Simulation summary

wet-etch step in which aqueous F⁻ breaks the Si-C bond of the SiC or SiCO model cluster Si(CH2SiH3)(OH)2-CH2SiH3, 3 further explicit waters, etchant at 1 mol/L, associative path by PBE0-D3(BJ)/SMD//B3LYP-D4 (remark: this method missed its lab check) -> reactant-complex free energy at 25 °C, referenced to the free reactants 16.1 kJ/mol, Gibbs free energy of the first transition state (Si-F bond formation) relative to the separated reactants at 25 °C 57.4 kJ/mol, relative Gibbs energy of the intermediate adduct (25 °C, separated reactants taken as zero) 55.8 kJ/mol, Gibbs free energy change ΔG on going from the separated reactants to the second TS (Si–C scission and hydrogen transfer) at 25 °C 143.3 kJ/mol, free energy of the product complex with respect to the isolated reactants at 25 °C -47.2 kJ/mol